DFT results

When a free-standing ZrO$_2$ slab (parent phase: monoclinic P21/c, orientation: ($\bar{1}$11), cation layers: 6) (unpassivated, 44 Å² cell containing 1 Be_Zr and 1 oxygen vacancy, dopants in the second cation layer from the surface) is calculated with one-shot HSE06 on r2SCAN+rVV10 orbitals and geometries (remark: the same calculation in r2SCAN+rVV10 missed its lab check; includes a lasting rearrangement of the host; includes a move of the O vacancy to the surface), the ΔE$_{seg}$(Be) relative to the middle of the film, < 0 if favorable is -0.581 eV per Be.